Crystal  Space group  System  Method  Remark  Result
BMe3 adsorbed on Si0.5Ge0.5(100)-(2×1), with one H on each dimer atom  -  0.82 intact molecules per nm²  HSE06-D3//r²SCAN+rVV10  not checked against measurements; one random arrangement of the alloy  Ead (negative values indicate attraction to the surface) -0.38 eV
homoepitaxial W adatom on W(110)  -  -  transition-state theory on RPBE with r²SCAN+rVV10's prefactor  the same calculation in r2SCAN+rVV10 missed its lab check on barriers  hopping rate per path in the easiest direction at 25 °C 0.00045 s⁻¹; hopping rate per path in the easiest direction at 100 °C 0.60 s⁻¹; hopping rate per path in the easiest direction at 250 °C 2200 s⁻¹; hopping rate per path in the easiest direction at 400 °C 210000 s⁻¹
the gas-phase ligand exchange MoH2Cp2 + AlCl3 → MoH2CpCl + AlCpCl2  -  -  PBE0-D3(BJ)//ωB97X-D3(BJ)  not checked against measurements  enthalpy change at 298 K from the separated reactants to the singlet activated complex of step 2 of 2 89.2 kJ/mol
Sc-substituted CaTiO₃ perovskite (2 Sc replacing Ti, 1 O vacancy, 8-f.u. cell)  -  most stable arrangement identified, P1 cell fully relaxed at 0 GPa  GGA-PBEsol  not checked against measurements  lowest optical phonon frequency at q = 0 (39-atom cell, no non-analytic correction) 64 cm-1; highest optical phonon frequency at q = 0 (39-atom cell, no non-analytical correction) 817 cm-1
gaseous GeMe2(CF3)  -  name: dimethyl(trifluoromethyl)germanium  ωB97M-V//ωB97X-D3(BJ)  -  Ge 4p character of the orbital vacated on vertical ionization 62 %; Ge 4s character of the orbital vacated on vertical ionization 12 %; C 2p character of the orbital vacated on vertical ionization 11 %; H 1s character of the orbital vacated on vertical ionization 7 %; root-mean-square radius of the orbital emptied on vertical ionisation 1.7 Å
TiSi₂O₆ in the amorphous state  -  reaction Ti-O + H2O → Ti-OH + H-O of one molecule with one Ti-O bond, one typical bond, r(Ti–O) = 1.79 Å, CN(attacked Ti) = 4 O, CN(leaving O) = 1 Si + 1 Ti, θ at O = 165° relative to the bond  r²SCAN on r²SCAN+rVV10 geometries  not checked against measurements; a learned potential made the glass; other bonds change too; the search is unsure in glasses with a metal; counted from a lower form of the glass  pre-reactive complex energy relative to the separated reactants (free molecule and empty glass) -0.68 eV
bixbyite In₂O₃  Ia3̄  V_O-Mg_In pair, charge +2, spin 1/2, on the In site with 6 O at a mean 2.19 Å, about C1 symmetry, nucleus: In with 5 O at 2.10 to 2.21 Å, 2.61 Å from the atom with the most spin  r²SCAN on HSE06 geometries  -  NQCC of ¹¹⁵In -127 MHz; N↑ − N↓ in the atom's Voronoi cell -0.003 electrons
electron-induced dipolar dissociation of gaseous SiF₃(NCO) into F⁻ and SiF₂(NCO)⁺  -  -  B2GP-PLYP-D3(BJ)//ωB97X-D3(BJ)  not checked against measurements  thermochemical threshold at 0 K 11.83 eV
Cu  Fm3̄m  (111) cleavage through a layer of substitutional Se on Cu sites, Se coverage 4.52 atoms nm⁻² or 1 per 4 primitive 1×1 cells, no net cell charge, cleavage through a 2.06 Å interlayer gap  RPBE on rescaled r²SCAN geometries  the same calculation in r2SCAN missed its lab check  E_seg per Se atom (bulk → relaxed cleavage surface, negative values weaken cohesion) -1.52 eV; relative change in relaxed work of separation with respect to the pure crystal -46.8 %
gas-phase dissociative electron attachment e⁻ + SbMe3 → SbMe2 + CH3⁻  -  -  r²SCAN-D4//ωB97X-D3(BJ)  not checked against measurements  thermochemical threshold at 0 K 2.42 eV
CsCl-type NiAl Σ9 (221)[11̄0] symmetric tilt grain boundary with interstitial C  -  solute coverage 1.35 atoms/nm²  RPBE  not checked against measurements; a lower structure may exist  segregation energy at the most favourable site relative to the corresponding bulk NiAl site, negative if bound -0.98 eV
amorphous MoO3 with 4.1 OH per nm² (a model of molybdenum's native oxide)  -  reaction [C4H9S]* + HfCl4 → Cl* + [C4H9S]HfCl3 at a full inhibitor layer of butanethiol (bound by BuSH + OH* → C4H9S* + H2O; 4.1 per nm²), less one molecule per cell,, 1.46 nm² cell, gas at 10 Pa  transition-state theory on HSE06-D3(BJ)//r²SCAN+rVV10  not checked against measurements; no saddle was found; one patch of a glass that a learned potential made; the products lie above the transition state; with estimated vibrations  lg(r_net / s⁻¹) per site, competing pathways excluded, T = 150 °C -5.5; lg(r_net / s⁻¹) per site, competing pathways excluded, T = 250 °C -1.6; lg(r_net / s⁻¹) per site, competing pathways excluded, T = 350 °C -0.3
amorphous InGaZnO4  -  O atom (bonded to 1 In, 1 Ga and 1 Zn; 2.59 Å from the defect) at an O vacancy (charge +2; the missing O was bonded to 1 Ga and 2 Zn; nearest metals Zn at 1.9 Å, Ga at 2.1 Å, Zn at 2.6 Å, Zn at 2.8 Å and Zn at 3.3 Å)  LAK on r²SCAN geometries  such values missed their lab check; a learned potential made the glass  NQCC C_Q for ¹⁷O 3.67 MHz
3L-WSe₂ in the AbA-BcB-CbC configuration  -  stacking listed bottom to top, anions in uppercase  r²SCAN+rVV10  -  vdW gap d_vdW between layers 1 and 2 from the bottom (atomic plane to atomic plane) 3.279 Å; vdW gap d_vdW between layers 2 and 3 from the bottom (atomic plane to atomic plane) 3.264 Å
F_i in a supercell of m-HfO₂(001) between Ti₃AlC(001) electrode slabs  -  2.0 Å from the terminating plane of the electrode at interface 1, density per area 7.5×10¹³ cm⁻²  HSE  one site in one model; includes a false magnetism of the electrode; far spins add noise; not checked against measurements  E^f at EF of the metal electrode, vs. F₂ molecules -4.97 eV
Cl-passivated Ge(001)-(2×1)  -  reaction GeH2(g) + Cl* → GeH2Cl* (insertion in a surface bond) at a surface Ge atom, surface supercell of 2.56 nm²  RPBE//r²SCAN+rVV10  not checked against measurements  adsorption energy before reaction (negative if bound) -0.50 eV; ΔE_rxn from the separated reactants to the product -1.60 eV